| crystal | space group | case | method | ω at 50% κ_ph accumulation [cm-1] | ω at 90% κ_ph accumulation [cm-1] |
|---|---|---|---|---|---|
| orthorhombic Rb2Mn3Se4 | Ibam | at 300 K | r2SCAN+rVV10 | 40 | 108 |
| hexagonal tungsten diselenide | P-6m2 | at 600 K | r2SCAN+rVV10 | 70 | 108 |
| tetragonal Mn3O2F4 | P42/mnm | at 300 K | r2SCAN+U | 83 | 200 |
| CdIn4Sb4Se | R3m | at 600 K | r2SCAN+rVV10 | 26 | 62 |
| monoclinic CaGaF5 | C2/c | at 300 K | DFT (r2SCAN) | 80 | 299 |
| tetragonal La2Hf2O5Te2 | I4/mmm | at 600 K | r2SCAN+rVV10 | 56 | 273 |
| rhombohedral Ba2Zr7O16 | R-3 | at 600 K | DFT (r2SCAN) | 63 | 179 |
| trigonal SrRuOsO6 | P312 | at 600 K | DFT (r2SCAN) | 63 | 158 |
| CaLa2Te4 | I-42d | at 300 K | r2SCAN+rVV10 | 40 | 108 |
| triclinic NaNd(SO4)2 | P-1 | at 300 K | DFT (r2SCAN) | 49 | 157 |
| rhombohedral Pt2Te3 | R-3m | at 300 K | r2SCAN+rVV10 | 55 | 92 |
| x-dicalcium silicate | P21/c | at 300 K | DFT (r2SCAN) | 61 | 273 |
| Hg-1212 (Hg1212) | - | at 300 K | DFT (r2SCAN) | 66 | 299 |
| trigonal SrCd2P2 | P-3m1 | at 300 K | DFT (r2SCAN) | 48 | 97 |
| YbBi2O4Cl | P4/mmm | at 300 K | DFT (r2SCAN) | 61 | 314 |
| orthorhombic K3AuSn4 | Pmmn | at 300 K | DFT (r2SCAN) | 22 | 51 |
| monoclinic Sr3Zn2P4 | C2/m | at 300 K | DFT (r2SCAN) | 54 | 134 |
| cubic MnSc2O4 | Fd-3m | at 300 K | r2SCAN+U | 71 | 204 |
| rhombohedral NaGdSe2 | R-3m | at 600 K | r2SCAN+rVV10 | 66 | 124 |
| alpha-calcium pyrophosphate | - | at 300 K | DFT (r2SCAN) | 63 | 236 |
| monoclinic Sc3Te2S2 | C2/m | at 600 K | DFT (r2SCAN) | 55 | 115 |
| monoclinic La2CoCrO6 | P21/c | at 300 K | r2SCAN+U | 59 | 257 |
| rhombohedral BaNi(SeO4)2 | R-3 | at 600 K | r2SCAN+U | 53 | 179 |
| MgRuO4 | P21/c | at 300 K | DFT (r2SCAN) | 91 | 238 |
| rhombohedral sodium zirconium phosphate | R-3c | at 300 K | DFT (r2SCAN) | 63 | 244 |
| orthorhombic SrCaMgBi2 | Cmc21 | at 300 K | r2SCAN+rVV10 | 31 | 82 |
| orthorhombic MgAuO2 | Cmmm | at 600 K | DFT (r2SCAN) | 74 | 248 |
| double half-Heusler Ti2Ni2InSb | - | at 600 K | DFT (r2SCAN) | 69 | 112 |
| tetragonal AgAlGeS4 | I-4 | at 300 K | DFT (r2SCAN) | 26 | 93 |
| triclinic Li2CoW2O8 | P-1 | at 300 K | r2SCAN+U | 64 | 264 |
| tetragonal Ca3Ga2Sn2SiO12 | I41/acd | at 300 K | DFT (r2SCAN) | 62 | 146 |
| kesterite copper zinc germanium sulfide | - | at 600 K | DFT (r2SCAN) | 40 | 70 |